{"formula": "Pd", "xc": "PET-OMat-S (machine-learned potential)", "structural energy difference ΔE relative to the bcc phase [meV atom⁻¹]": -38.96}